According to r2SCAN+rVV10, the (10-11) surface of Ba3BiN (P63/mmc) (ending in half a plane of N over 2 Ba, from the bulk band edges) has an EA of 1.38 eV.

At the r2SCAN level, a (001)-oriented surface of VSn2 (Fddd, orthorhombic) (terminated by a half-occupied layer of Sn, with Sn and V beneath) shows a vacuum work function of 4.55 eV.

According to r2SCAN, a (110)-oriented surface of LaCrAsO (P4/nmm, tetragonal) (terminated by Cr (out of CrO), with LaAs beneath) has a vacuum work function of 3.43 eV.

According to HSE06, the B_{Mg}–Al_{Mg} complex in MgO (Fm-3m, cubic) (remark: Al_Mg–B_Mg can rearrange into a lower defect) has a binding energy E_b ((Al_{Mg}–B_{Mg})^2+ formed from Al_{Mg}^+ + B_{Mg}^+, isolated defects minus complex) of -0.01 eV and a binding energy E_b ((Al_{Mg}–B_{Mg})^+ formed from Al_{Mg}^+ + B_{Mg}^0, isolated defects minus complex) of 0.24 eV.

At the r2SCAN with HSE06 band edges level, the point defect Ga_{Bi} in BiGaTeO6 (P312, trigonal) shows an acceptor level (0/-) above E_v of 2.74 eV and an acceptor level (0/-) below E_c of 0.85 eV.

According to r2SCAN, the (111) surface of NiGaCr4Se8 (F-43m) (ending in Cr over Ni, from the bulk band edges) has an ionisation energy of 3.97 eV.

According to r2SCAN, a random alloy of Gd0.375Y0.625VO4 (I41/amd) has an average nearest-neighbor distance d(Gd–O) of 2.40 angstrom and an average nearest-neighbor distance d(Y–O) of 2.37 angstrom.

According to r2SCAN with HSE06 band edges, C on O's site in Ba3Te2O9 (P63/mmc) (site 6h at 0.86 0.71 0.25, in the growth that favours it most) has a defect formation energy with E_F halfway between the VBM and CBM of 4.37 eV.

At the r2SCAN+rVV10 level, a (101)-oriented surface of GeTe2 (I-42d, tetragonal) (terminated by a half-occupied layer of Te, with Te and Ge beneath, from the bulk band edges) shows an ionisation energy of 4.90 eV.

According to r2SCAN, the (001) surface of ScSn2 (I41/amd) (ending in Sc over Sn) has a vacuum work function of 3.31 eV.

According to r2SCAN+U, a (121)-oriented surface of orthorhombic YCrO3 (O-terminated, with 3 O beneath) has an E_surf of 1.71 J/m².

According to r2SCAN with HSE06 band edges, the point defect H_{i} in Ca5SeS4 (C2/m, monoclinic) has a transition level (+/-) above E_v of 1.98 eV and a transition level (+/-) below E_c of 1.25 eV.